Computed values

formula & space group & case & theory & remark & ΔE$_f$ [eV] \\
\hline
InGaZnO4 & R3m & neutral Ga-on-Zn antisite, 28-atom cell, from the pure elements & r²SCAN & doubtful: it includes the strain energy of another functional's geometry & 0.06 \\
TiHfN & No. 65 & neutral N vacancy (next to 2 Hf and 4 Ti), supercell size: 24 atoms, reference: pure elements & SevenNet-l3i5 (machine-learned potential) & - & 4.32 \\